First-principles data

| crystal | space group | system | functional | result |
|---|---|---|---|---|
| YB2C2 | P4/mbm | - | r²SCAN+rVV10, for the best-conducting or the mean polarisation | energy of the first plasmon for the polarisation of highest conductivity or averaged over polarisations 1.66 eV |
| NaTbW2O8 | P1 | - | r2SCAN | heat of formation -2.73 eV atom⁻¹ |
| YPd2Zn3 | P6/mmm | - | r2SCAN | crystal density 8.14 g/cm3; E_compound − E_competing phases -50 meV atom⁻¹; crystal binding energy relative to isolated atoms 3.45 eV atom⁻¹; total density of states (TDOS) at EF 0.51 per eV per atom |
| Li2CaPt2 | I4/mmm | - | r2SCAN | cell volume per atom 18.1 A^3/atom |
| Tl2Cu2TiSe4 | P4_2/mcm | temperature: 300 | Boltzmann equation in PET-MAD, on a structure that the potential relaxed and DFT didn't | κC/(κP + κC) at 300 K (phonon BTE, ML potential) 24 %; four-phonon scattering rate normalized to the total rate for heat-carrying phonons at 300 K (BTE with MLP force constants) 25 %; phonon mean free path at which the normalized cumulative κL reaches 0.5 (BTE with an MLFF, T = 300 K) 2.1 nm |
| Li2PbO2 | P-3m1 | - | PBE | crystal density 6.71 g/cm3; E_compound − E_competing phases 129 meV atom⁻¹; crystal binding energy relative to isolated atoms 3.90 eV atom⁻¹ |
| niobium oxytrifluoride | Cmcm | - | r²SCAN+rVV10 | E_compound − E_competing phases -42 meV atom⁻¹ |
| Hf2TlC MAX phase | - | - | r2SCAN | phonon-limited resistivity at 300 K along the most conductive direction (r2SCAN) 8.75 μΩ cm; ratio of the largest to the smallest principal resistivity calculated with r2SCAN 6.28; r2SCAN electron-phonon resistivity at 77 K in the Ziman approximation 1.97 μΩ cm; phonon-limited temperature coefficient of resistivity α (r2SCAN, 300 K) 0.38 % per K; Drude relaxation time at 300 K 23.0 fs; intraband plasma energy at the r2SCAN level 4.18 eV |